Crystal & System & Functional & Remark & Potential energy V (zero for the slab at rest with the projectile far away) [eV] \\
\hline
Br-passivated 2×1 Si(100) surface with each dimer atom capped by a single Br & one impact of a neutral 50 eV Ar atom, incident at 75° from the normal, on a line that passes 1.18 Å from Br 2.1 Å above the top and 0.66 Å from Br 2.1 Å above the top, slab at 0 K, at the moment of the greatest force on the projectile & RPBE on r2SCAN geometries & not checked against measurements; one trajectory, not a mean & 8.52 \\
bare α-quartz SiO$_{2}$(0001) with a siloxane-bridged termination & one impact of a neutral 25 eV H atom, incident along the normal, aimed at a point 0.1 Å from the highest Si atom, on a line that passes 1.57 Å from O at the top and 1.51 Å from O 0.1 Å below the top, slab at 0 K, at the moment of the greatest force on the projectile & RPBE on r2SCAN geometries & not checked against measurements; the pseudopotentials make the closest collision's repulsion too low; one trajectory, not a mean & 23.86 \\
bare p(2×2)-reconstructed Si$_{0.5}$Ge$_{0.5}$(100) surface with buckled dimers & one impact of a neutral 15 eV Ar atom, incident along the normal, aimed at a point 0.1 Å from the highest Si atom, on a line that passes 0.10 Å from Si 0.9 Å below the top and 1.97 Å from Ge 3.1 Å below the top, slab at 0 K, at the moment of the greatest force on the projectile & r2SCAN+rVV10 on r2SCAN geometries & not checked against measurements; one trajectory, not a mean & 7.86 \\
substrate-free graphene & one impact of a neutral 25 eV H atom, incident along the normal, on a line that passes 1.10 Å from C at the top and 1.11 Å from C at the top, slab at 0 K, at the moment of the greatest force on the projectile & PBEsol on r2SCAN geometries & not checked against measurements; one trajectory, not a mean & 2.55 \\